Calculated properties

| compound | symmetry | case | theory | calculated energy band gap [eV] |
|---|---|---|---|---|
| Be6NiZn | R-3m | (11-20) surface plane, slab thickness = 5.5 Å | HSE | 0.0 |
| Ag2CoSc3 | Cmmm | (010) surface plane, slab thickness = 13.7 Å | HSE | 0.0 |